Computed values

- gas-phase ion-pair formation e⁻ + HfCp(OMe) → HfCp⁺ + OCH3⁻ + e⁻: ωB97M-V//ωB97X-D3(BJ) (remark: not checked against measurements; spin-contaminated; a ground state's spin is unsure) thermochemical onset at 0 K 9.77 eV
- gas-phase dissociative ionization e⁻ + C3F8 → n-C3F7⁺ + F + 2 e⁻, parent molecule: octafluoropropane: ωB97M-V//ωB97X-D3(BJ) thermochemical onset at 0 K 14.37 eV
- dissociative electron capture by gaseous SiH3O to give SiH3⁻ and atomic oxygen, parent molecule: siloxy radical: ωB97M-V//ωB97X-D3(BJ) (remark: not checked against measurements) thermochemical onset at 0 K 3.21 eV
- gas-phase dissociative ionization e⁻ + InMe(OSiMe3) → In(OSiMe3) + CH3⁺ + 2 e⁻: ωB97M-V//ωB97X-D3(BJ) (remark: not checked against measurements) thermochemical onset at 0 K 10.30 eV
- NiCl2⁺ + NH3 + 2e⁻ channel in electron ionization of gas-phase NiCl2(NH3): PBE0-D3(BJ)//ωB97X-D3(BJ) (remark: not checked against measurements; a ground state's spin is unsure) thermochemical onset at 0 K 12.46 eV
- gas-phase dissociative electron attachment e⁻ + Sn(OH)(Me-amd) → Sn(OH)⁻ + Me-amd, Me-amd: N,N'-dimethylacetamidinato: B2GP-PLYP-D3(BJ)//ωB97X-D3(BJ) (remark: not checked against measurements) thermochemical onset at 0 K 2.87 eV
- the gas-phase ion-pair formation e⁻ + AlH(SMe) → Al(SMe)⁺ + H⁻ + e⁻: PBE0-D3(BJ)//ωB97X-D3(BJ) (remark: not checked against measurements) thermochemical onset at 0 K 9.36 eV
- the gas-phase dissociative electron attachment e⁻ + TiCp(NH2)3 → TiCp(NH2)2⁻ + NH2: ωB97M-V//ωB97X-D3(BJ) (remark: not checked against measurements) thermochemical onset at 0 K 3.00 eV
- gas-phase dissociative ionization e⁻ + Se(OH)(OEt) → Se(OH) + OEt⁺ (rearranged) + 2 e⁻: ωB97M-V//ωB97X-D3(BJ) (remark: not checked against measurements) thermochemical onset at 0 K 8.63 eV
- gas-phase dissociative electron attachment e⁻ + CuCp(PF3) → CuCp⁻ + PF3: r2SCAN-D4//ωB97X-D3(BJ) (remark: not checked against measurements; a structure keeps a stray imaginary mode) thermochemical onset at 0 K 1.33 eV
- ionizing collision of an electron with a free TiOCl2 molecule producing TiCl2 + O⁺ + 2e: ωB97M-V//ωB97X-D3(BJ) (remark: not checked against measurements) thermochemical onset at 0 K 20.06 eV
- gas-phase dissociative ionization e⁻ + WCl5(PMe3) → WCl4(PMe3) + Cl⁺ + 2 e⁻: PBE0-D3(BJ)//ωB97X-D3(BJ) (remark: not checked against measurements) thermochemical onset at 0 K 15.67 eV
- the gas-phase dissociative ionization e⁻ + Zn(O2CH) → Zn⁺ + O2CH + 2 e⁻: CCSD(T)//ωB97X-D3(BJ) (remark: not checked against measurements) thermochemical onset at 0 K 11.75 eV
- ionizing collision of an electron with a free BF2(OH) molecule producing BF(OH) + F⁺ + 2e: CCSD(T)//ωB97X-D3(BJ) (remark: not checked against measurements) thermochemical onset at 0 K 24.59 eV
- dissociative ionization of gas-phase MoO2H by electron impact to give MoO2⁺ + H + 2e⁻: B2GP-PLYP-D3(BJ)//ωB97X-D3(BJ) (remark: not checked against measurements; spin-contaminated) thermochemical onset at 0 K 11.62 eV
- gas-phase dissociative ionization e⁻ + Hf(CH2tBu)Cl3 → Hf(CH2tBu)Cl2 + Cl⁺ + 2 e⁻: r2SCAN-D4//ωB97X-D3(BJ) (remark: not checked against measurements) thermochemical onset at 0 K 18.42 eV